Calculated properties

Te-site Sb (SbTe) in zincblende ZnTe (charge state -1, free-carrier scattering neglected, defect concentration 1 × 10²⁰ cm⁻³) was studied in r2SCAN + T-matrix and Boltzmann transport (remark: this method missed its lab check on dopants that give free carriers; the defect's scattering is probably a little low; the change in the bonds probably reaches beyond the atoms calculated), where its relative reduction in κph (300 K) equals 4.5 % and its thermal resistivity increment ΔW (300 K) equals 2.6 m K/kW.

A surface O atom (bonded to H and 3 Ta; 2.5 Å below the adsorbate-free surface's top heavy atom) beside intact adsorbed pyridine on amorphous Ta2O5 with 4.7 OH per nm² (coverage 0.79 per nm²) was studied in HSE06 ΔSCF on r2SCAN+rVV10 geometries (remark: its lab check passed, but had no case like this; one small patch, and a learned potential made the glass; the surface is metastable, as it has a lower form), where its O 1s binding energy (referenced to the vacuum level of the adsorbate-free surface, calibrated to one measured line) equals 536.98 eV and its oxygen 1s core-electron binding energy shift (ΔCEBE) from the same level in the substrate equals 1.66 eV.

Na on a lattice site (NaGe) in diamond-cubic Ge (charge state -3, Na relaxed off-center, resembling an interstitial–vacancy pair, free-carrier scattering neglected) was studied in HSE06 (partly with r2SCAN force constants) + T-matrix and Boltzmann transport (remark: the same calculation in r2SCAN missed its lab check on dopants that give free carriers; rough, as it's largely extrapolated to long waves; from a small supercell, whose images affect the defect strongly; rough, as an atom is too loosely held to be harmonic), where its lattice thermal conductivity κL (300 K, 1e21 defects/cm³) equals 8.60 W/(m·K).

An ordered monolayer of C6H6O (R-OH → RO* + H*, R = phenyl, H* on a surface anion) on bare AlN(10-10) (3.24 molecules per nm², 1 per cell) was studied in r2SCAN+rVV10 on rev-vdW-DF2 geometries (remark: this kind of calculation missed its lab check; such changes were mostly too negative), where its work function shift relative to the uncoated surface, from the vacuum potential step in the absence of band bending equals -0.82 eV.

Within r2SCAN+rVV10, WF6/Nb(110), clean surface (coverage 0.81 per nm², reacted: split into WF4 (on Nb) and 2 × F (on Nb), 2 W-F bonds opened) (remark: this method missed its lab check; other products may be lower) is found to have an E_ads for reactive adsorption from the gas phase (negative if exothermic) of -6.07 eV.

Within RPBE on rescaled r2SCAN geometries, cleavage through a sheet of Hf on Mo sites in the (100) plane of Mo (Im-3m) (2.52 Hf per nm² or 1 per 4 primitive cells of the plane, neutral cell, cut between atomic planes 1.58 Å apart) (remark: the same calculation in r2SCAN missed its lab check; may be of another magnetic state) is found to have a segregation energy per Hf atom from the bulk to the relaxed fracture surface (negative for an embrittler) of -0.66 eV and a change in relaxed work of separation ΔW_sep/W_sep,0 relative to the pure crystal of -4.4 %.

the reaction Ni(CH2CHCH2)(Cp)* → Ni(CH2CHCH)(Cp)* + H* on Al-terminated Ni2Al3(10-11) was studied in RPBE//rev-vdW-DF2 (remark: this method puts whole depositions too far uphill), where its ΔEr (each adsorbed species calculated separately) equals -1.79 eV.

Within HSE06 on r2SCAN geometries, an O atom (bonded to 2 In and 2 Zn; 3.78 Å from the defect) at interstitial H (charge -1; as a hydroxyl; nearest metals In at 2.6 Å, In at 2.6 Å, Zn at 2.8 Å, In at 2.9 Å and Zn at 3.1 Å) in amorphous mixed oxide of indium, gallium and zinc in the atomic proportions 2:1:2 (remark: such values missed their lab check; a learned potential made the glass; it may ionize in a larger cell; metals trap two of the electrons, and in HSE06 such forms are almost never as stable as charge +1) is found to have a ¹⁷O C_Q of 1.76 MHz.

the gas-phase dissociative electron attachment e⁻ + GeEtCl3 → GeEtCl2 + Cl⁻ was studied in CCSD(T)//ωB97X-D3(BJ) (remark: not checked against measurements), where its reaction threshold energy from thermochemistry at 0 K equals 0.53 eV.

Within r2SCAN meta-GGA, VC (Fm-3m) (under uniaxial tension along [100], all other stress components relaxed) (remark: past the first instability in r2SCAN) is found to have an ε_trans along [010] at ε_axial = +20% of -2.6 % and an ε_trans along [010] at ε_axial = +22.5% of -2.9 %.

one additional C atom incorporated in an amorphous Al60Ti40 matrix (in one cell, at the most stable site, with nearby atoms Ti 2.00, Ti 2.03, Al 2.14, Ti 2.15, Ti 2.18, Ti 2.25 Å away, without zero-point energy) was studied in r2SCAN meta-GGA (remark: not checked against measurements; a learned potential made the glass), where its solution energy at the most stable site per atom, relative to diamond equals -1.00 eV.

A Si atom (bonded to 3 O at 1.62 to 1.65 Å and 1 Si at 2.43 Å; 1.4 Å from the defect's centre; 4.4 Å into the amorphous SiO2 from the interface) at an O vacancy (charge 0; 3.4 Å into the amorphous SiO2 from the interface) in a stack of SiO2/Si(110) interface was studied in PBEsol ΔSCF on HSE06 geometries (remark: atoms' shifts narrowly missed their lab check; one small model of the interface; the frozen core made Si's shifts 12% too large in test molecules), where its Si 2p binding energy shift with respect to the same atom without the defect equals -0.59 eV, its initial-state contribution to the Si 2p core-level shift relative to the same atom without the defect equals -0.11 eV and its final-state component of the Si 2p CLS vs. the same atom in the defect-free cell equals -0.48 eV.

A C atom (bonded to 3 H and O; one of 4 alike) of intact adsorbed Ti(OMe)4 on clean Ir(111) (adsorption density 0.98 nm⁻²) was studied in PBEsol ΔSCF on r2SCAN+rVV10 geometries (remark: its lab check passed, but had no case like this), where its C 1s core-level binding energy (CLBE, Fermi-level reference, aligned to one measured peak) equals 285.87 eV.

Within DD-PBE0 on HSE06 geometries, the H–Zn complex (H(i)–Zn(Al)) in alpha-Al2O3 (charge -1, spin 1/2, about C3 symmetry, nucleus: O with 4 Al at 1.82 to 2.03 Å, 4.27 Å from the atom with the most spin, mean of 3 alike) (remark: this charge is never the stable one) is found to have an isotropic part of the ¹⁷O hyperfine tensor of -1.93 MHz, a ¹⁷O dipolar hyperfine coupling T (A∥ = a_iso + 2T) of -0.43 MHz, a ¹⁷O quadrupole coupling constant of 2.21 MHz and an integrated spin magnetization in the atom's Voronoi volume of 0.002 electrons.

cubic In2O3 (space group Ia-3) in which Nb replaces 1.56% of the In atoms (4.8×10²⁰ cm⁻³) (neutral dopants periodically arranged on sites of symmetry 2 with 6-fold oxygen coordination, undoped lattice constants from r2SCAN, SOC omitted) was studied in r2SCAN meta-GGA (remark: not checked against measurements), where its Fermi velocity relative to that of the undoped band, corrected for supercell zone folding equals 0.98, its unfolded spectral weight at the Fermi level equals 98 %, its Nb-projected weight of the band at EF equals 0.5 % and its fraction of the band on the replaced host atom prior to doping, at the Fermi surface equals 0.8 %.

Within HSE06-D3(BJ)//r2SCAN+rVV10, the reaction N-GaMe2* + NH3 + NH3 → N-GaMe(NH2)* + CH4 + NH3 (co-reactant's ligand exchange; following N-H* + GaMe3 → N-GaMe2* + CH4; the grafted Ga is bonded to one N and one NH2 of the surface) on (0001)-oriented beta-Si3N4 with surface concentrations of 6.0 NH2/nm2 and 6.0 NH/nm2 (1.50 nm² supercell) is found to have a calculated thin-slab Eg including surface states prior to reaction of 4.33 eV, an ε_HOMO of the starting slab relative to the vacuum level of -5.23 eV, a lowest unoccupied eigenvalue of the slab prior to the step (E_vac = 0) of -0.90 eV and a calculated HOMO–LUMO gap of the thin slab at the TS (including surface states) of 3.75 eV.